Calculated properties

Calculations on the (001) surface of Au3Cu2 (#12) (13.4 Å film) with BEEF-vdW (remark: doubtful: it includes the strain energy of another functional's geometry) yield a surface energy of 0.98 J/m². As measured, Cu0.4Au0.6 (alloy) has a mean surface energy of 0.91 J/m² (1123 K).
Calculations on the (11-20) surface of C40 vanadium disilicide (9.8 Å film) with rev-vdW-DF2 (remark: doubtful: it includes the strain energy of another functional's geometry) yield a surface energy of 2.47 J/m².